Simulation summary

the gas-phase reaction Bi(OiPr)3 + H2O → Bi(OH)(OiPr)2 + iPrOH was studied in transition-state theory on r2SCAN-D4//PBE0-D3(BJ) (remark: not checked against measurements; the saddle lies below the separated products; the barrier from the reactants' complex may be much higher), where its log10 of the rate per molecule in s⁻¹ under 100 Pa of the co-reactant (200 °C) equals 1.9, its log10 of the rate per molecule in s⁻¹ under 100 Pa of the co-reactant (300 °C) equals 2.0 and its log10 of the rate per molecule in s⁻¹ under 100 Pa of the co-reactant (400 °C) equals 2.1.
Within HSE, interstitial F in monoclinic ZrO2 in P21/c (net spin 1 μB at charge 0 and 0 μB at charge -1, in a metastable form at charge -1) (remark: such energies were too low in their lab check) is found to have a vertical emission energy if radiative (electron capture at charge 0) of 1.68 eV and a vertical photoionization energy (electron release from charge -1) of 5.07 eV.
Cr_In in cubic indium oxide (In site in a shell of 6 O, mean radius 2.19 Å, charge states +1 and 0 with net moments of 2 μB and 3 μB respectively, the 0 state being metastable) was studied in r²SCAN (remark: the host also self-traps holes; such energies were too low in their lab check), where its vertical emission energy if radiative (hole capture at charge 0) equals 0.39 eV.
Within transition-state theory on rev-vdW-DF2//r2SCAN+rVV10, HfCl4 adsorbed on a full inhibitor layer of 1,3-dimethylimidazol-2-ylidene (bound by IMe → C5H7N2* + ½ H2; 3.4 per nm²), less one molecule per cell, on bare Cu(111) slab (cell footprint 1.48 nm², gas pressure set to 10 Pa) (remark: not checked against measurements; with estimated vibrations) is found to have a log10 of the equilibrium fractional coverage by the intact molecule, ignoring reactions (250 °C) of -6.2.
gaseous SiH2(py) (py: pyridine) was studied in PBE0-D3(BJ), where its Si-H distance (centre to ligand) equals 1.520 Å, its Si-N distance (centre to ligand) equals 1.931 Å, its intrinsic atomic orbital charge on the central Si equals 0.04 e and its Bader charge on the central Si equals 1.47 e.
cubic V3Co in No. 223 (geometry optimized at the r²SCAN level) was studied in GGA-PBEsol, where its ballistic conductance per area (across the (001) plane) equals 0.562 ×10¹⁵ S/m², its ballistic conductance per area (across the (110) plane) equals 0.567 ×10¹⁵ S/m² and its ballistic conductance per area (across the (111) plane) equals 0.591 ×10¹⁵ S/m².
The reaction O-H* + SiMe3(NEt2) → O-SiMe2(NEt2)* + CH4 (first ligand exchange) on amorphous SiO2 with 4.1×10¹⁴ OH/cm² (1.45 nm² supercell) was studied in r2SCAN+rVV10 (remark: one patch of a glass that a learned potential made), where its Bader charge of the reacting O atom at the transition state equals -1.53 e, its Bader charge of the reacting H atom at the transition state equals 0.41 e, its Bader charge of the reacting Si atom at the transition state equals 2.96 e and its Bader charge of the reacting C atom at the transition state equals -0.64 e.
The reaction Hf(OiPr)4 → Hf(OiPr)3* + OiPr* (Hf(OiPr)4 = tetraisopropoxohafnium) on bare (100) face of TiN (surface cell area 1.78 nm²) was studied in optB88-vdW//r2SCAN+rVV10 (remark: not checked against measurements), where its reaction energy (from the separated reactants to the adsorbed products, with the surface annealed) equals -2.58 eV.
a single Mo adatom on Mo(110) with a 3:1 Mo:Ir mixed surface layer was studied in transition-state theory on PBEsol with r2SCAN+rVV10's prefactor (remark: not checked against measurements; the added element's arrangement is assumed; the prefactor is assumed, and may be tenfold off), where its rate per path of exchange with a surface atom (25 °C) equals 9.2e-19 s⁻¹, its rate per path of exchange with a surface atom (100 °C) equals 1.3e-12 s⁻¹, its rate per path of exchange with a surface atom (250 °C) equals 1.3e-05 s⁻¹ and its rate per path of exchange with a surface atom (400 °C) equals 0.095 s⁻¹.
The etch step *OH + *OH → *O + H2O(g) (H2O forming from OH and a neighbouring OH; once the site has reacted with 2 HF) on clean a-HfO2 (1.19 nm² supercell) was studied in HSE06-D3(BJ)//r2SCAN+rVV10 (remark: not checked against measurements; a better way to the gas may need less; one patch of a glass that a learned potential made), where its desorption energy of the gaseous product equals 1.02 eV.
the Σ37 (610)[001] symmetric tilt grain boundary in bcc W was studied in PBEsol + Landauer transport (remark: the same calculation in r2SCAN missed its lab check), where its specific resistance equals 0.671 fΩ m², its mean electron reflection probability equals 39.2 % and its Landauer conductance per area equals 0.5845 ×10¹⁵ S/m².
Within LAK ΔSCF on r2SCAN geometries, a Zn atom (neighbours O at 1.96, 2.03, 2.21 and 2.27 Å; H at 1.63 Å; nearest metal Ga at 3.06 Å; 1.63 Å from the defect) at interstitial H (charge -1; as H on metal; nearest metals Zn at 1.6 Å, Zn at 1.7 Å, Ga at 2.3 Å, Zn at 2.8 Å and In at 3.1 Å) in amorphous InGaZnO_x (In/Ga/Zn molar ratio 1/3/6) (remark: not checked against measurements; a learned potential made the glass; usually not the lowest form at this charge; without the cell's charged background, about 0.2 eV higher per unit of positive charge) is found to have a core-level Zn 2p binding-energy shift (relative to its element's mean in the defect-free film) of -0.06 eV.
the intermediate in the aqueous cleavage of the Si-H bond of Si(SiH3)3-H (a cluster model of silicon) by F⁻ with NH4⁺ (3 further explicit waters, etchant at 1 mol/L, its parts already together, associative path; at this point: adduct) was studied in ωB97M-V/SMD//B3LYP-D4, where its Si-H Wiberg bond order (bond to the leaving group) equals 0.91, its intrinsic atomic orbital charge on the central Si equals 0.34 e, its intrinsic atomic orbital charge on the leaving H equals -0.14 e and its Si-F Wiberg bond order (new bond) equals 0.25.
Within HSE, Mo_Si in silicon (charge-state-specific ground-state geometry) is found to have a change in formation energy at a hydrostatic volume change of -1.5% (charge 0) of 56 meV, a change in formation energy at a hydrostatic volume change of +1.5% (charge 0) of -56 meV, a change in formation energy at -2% biaxial strain in the (001) plane in the most favourable orientation (charge 0) of 70 meV, a change in formation energy at +2% biaxial strain in the (001) plane in the most favourable orientation (charge 0) of -110 meV, a change in formation energy at -1% strain under uniaxial stress along [110] in the most favourable orientation (charge 0) of 18 meV and a change in formation energy at +1% strain under uniaxial stress along [110] in the most favourable orientation (charge 0) of -25 meV.
the reaction WCl5(C2H4)(g) → WCl4(C2H4)(g) + Cl(g) was studied in PBE0-D3(BJ)//ωB97X-D3(BJ) (remark: not checked against measurements; a ground state's spin is unsure), where its bond dissociation energy at 0 K equals 2.49 eV.
Within scalar-relativistic MP2, an isolated pair of neutral Ni and Zn atoms (lowest electronic state found, relative to the separate atoms) (remark: not checked against measurements) is found to have an interaction energy (0.7 Å apart) of 412.9 eV, an interaction energy (0.8 Å apart) of 249.1 eV, an interaction energy (0.9 Å apart) of 149.5 eV, an interaction energy (1 Å apart) of 91.45 eV, an interaction energy (1.1 Å apart) of 56.38 eV and an interaction energy (1.2 Å apart) of 34.89 eV.
The (Al_Hf + N_O) complex in monoclinic HZO in No. 7 (ordered alloy, lowest-energy configuration for each charge state) was studied in r²SCAN (remark: the supercell may bias an open shell's anisotropy; not checked against measurements), where its slope of the formation energy with tensile biaxial strain in the (001) plane (charge +1, Fermi level at the valence band top) equals -19 meV/% and its slope of the formation energy with tensile strain under uniaxial stress along [100] (charge +1, Fermi level at the valence band top) equals 0 meV/%.
Within r²SCAN, an In atom (bonded to 5 O; 2.87 Å from the defect) at an O vacancy (charge 0; the missing O was bonded to 1 In, 1 Ga and 1 Zn; nearest metals Zn at 1.7 Å, Ga at 1.7 Å, In at 2.5 Å, Ga at 2.6 Å and In at 2.9 Å) in amorphous InGaZnO4 (remark: not checked against measurements; a learned potential made the glass; includes a lasting rearrangement of the glass; with the core hole its sign may differ) is found to have an initial-state In 1s binding-energy shift (relative to its element's mean in the defect-free film) of 0.53 eV and an initial-state In 1s binding-energy shift (relative to the same atom without the defect) of -0.19 eV.
rhombohedral alumina in No. 167 (α-Al2O3 structure type, shear plane (11-20), shear direction [1-100], other σ_ij = 0) was studied in r²SCAN (remark: past the first instability in r2SCAN), where its stiffness of the softest long-wavelength acoustic wave (at 17.5% shear strain) equals -5.9 GPa.
Within DFT-LDA, polar orthorhombic (Pca21) HfO2 with Ca on 3.12% of the cation sites and compensating vacancies on 1.56% of the O sites (ε = -2% (biaxial), (001) film, Hf31CaO63 SQS supercell, uniform P reversal, oxygen moving across the cation planes via a Pbcm structure) (remark: not checked against measurements) is found to have a switching barrier of 144.9 meV per formula unit, an energy of the reversed state relative to the start, with the dopants left in place of -0.2 meV per formula unit and a spontaneous polarization (half the charge switched along c) of 66.0 μC/cm².
Within DFT-LDA, polar orthorhombic Hf0.5Zr0.5O2 whose cation sites are 6.25% Y and 6.25% Gd, with 3.12% of the O sites vacant to compensate (no applied stress, one SQS realization with cell contents Hf14Zr14Y2Gd2O62) (remark: not checked against measurements) is found to have a lattice constant a of 5.202 Å, a lattice constant b of 5.039 Å and a lattice constant c of 5.082 Å.
Within ωB97M-V//ωB97X-D3(BJ), gaseous MgMe(NH2) (name: amido(methyl)magnesium) (remark: not checked against measurements) is found to have a vertical ionization energy of 8.70 eV and an adiabatic ionization energy of 8.40 eV.
Within r2SCAN-D4/SMD//B3LYP-D4, the formation of H2SO4 and Si(OH)2(GeH3)(OGeH3) from S(O)2(OH)(OOH) and Si(OH)2(GeH3)2 in aqueous solution (1 M undissociated species in pure water, implicit solvent only) (remark: checked against only a few measurements) is found to have a Gibbs energy of reaction at 25 °C of -476.5 kJ/mol.
the loss of one H atom from adsorbed Rh(C2H5)F5 to the Al/Rh-terminated RhAl(110) surface, leaving Rh(C2H4)F5* and H* was studied in harmonic transition-state theory on optB88-vdW//rev-vdW-DF2 (remark: the same calculation in rev-vdW-DF2 missed its lab check on barriers; only an estimate, as no saddle converged; a reactant or product has no intact minimum), where its log10 of the backward rate constant in s⁻¹ (300 °C, per site at unit coverages) equals 3.6.
Within ωB97M-V/C-PCM//B3LYP-D4, rupture of the silicon–oxygen bond of the low-k organosilicate model compound Si(CH3)(OH)2-OSi(OH)3 by the HF2⁻ anion in an aqueous medium (extra explicit waters: 3, etchant: 1 M, mechanism: associative) (remark: this method missed its lab check) is found to have a Gibbs energy barrier at 25 °C (largest rise from the reactants or any minimum reached first) of 47.9 kJ/mol and a log10 of the Eyring rate per bond in s⁻¹ (25 °C, 1 mol/L of etchant) of 4.4.
Within r2SCAN+rVV10, the band of the Si-H stretch of SiH3 bonded to Si (the higher in wavenumber of 2 such; one mode per cell) at the reacting site after the step Si2H6(g) → Si2H5* + H* (at neighbouring atoms of two dimers in one row (bare Ge and bare Ge)) on clean Ge(001)-2×1 (2.6 nm² cell) (remark: the product may have lower forms) is found to have a harmonic wavenumber of 2198 cm-1, an anharmonic wavenumber (Morse estimate) of 2120 cm-1 and a harmonic wavenumber with D in place of H of 1578 cm-1.
Within r2SCAN + spin-orbit coupling, rhombohedral Rb4Au7Sn2 in No. 166 (geometry optimized at the r²SCAN level) is found to have a mean Fermi velocity of 5.30 ×10⁵ m/s.
the gas-phase ligand exchange WCl5 + SiH2I2 → WCl4I + SiH2ClI was studied in transition-state theory with Eckart tunneling on PW6B95-D3(BJ)//ωB97X-D3(BJ) (remark: not checked against measurements; strong spin-orbit coupling is left out), where its log10 of the rate constant in cm³ molecule⁻¹ s⁻¹ (100 °C, high-pressure limit) equals -21.3, its log10 of the rate constant in cm³ molecule⁻¹ s⁻¹ (200 °C, high-pressure limit) equals -20.0, its log10 of the rate constant in cm³ molecule⁻¹ s⁻¹ (300 °C, high-pressure limit) equals -19.2 and its log10 of the rate constant in cm³ molecule⁻¹ s⁻¹ (400 °C, high-pressure limit) equals -18.6.
CH3NH2 adsorbed on Si-terminated PtSi(011) (axes b < a < c) was studied in r2SCAN+rVV10//rev-vdW-DF2 (remark: the same calculation in rev-vdW-DF2 missed its lab check), where its adsorption energy (negative if bound) equals -1.76 eV and its formation energy (against CH4(g), NH3(g) and H2(g)) equals -0.61 eV.
Within rev-vdW-DF2, the reaction Ti(N(CH3)2)2Cl2* → Ti(N(CH3)2)2Cl* + Cl* on Al-terminated γ-TiAl(110) (remark: this method missed its lab check) is found to have an activation barrier from the adsorbed reactant of 0.56 eV and an energy of the transition state relative to the gas-phase reactant of -1.76 eV.
A free-standing 2.12 nm diameter [2-1-10] nanowire of hexagonal osmium in No. 194 (69 atoms/cell, 300 K, I ∥ wire axis, site-projected within atomic spheres) was studied in r²SCAN (remark: the k-mesh may miscount a channel), where its share of the ballistic conductance (on the undercoordinated atoms) equals 49.0 %.
Within r²SCAN, an In atom (bonded to 5 O at 2.08 to 2.24 Å) in amorphous In-Ga-Zn oxide (In:Ga:Zn = 5:1:6) (defect-free, quenched sample 1) (remark: such values missed their lab check, which had only other elements; a learned potential made the glass) is found to have a quadrupole coupling C_Q of ¹¹⁵In of -159 MHz and a field-gradient asymmetry η of 0.72.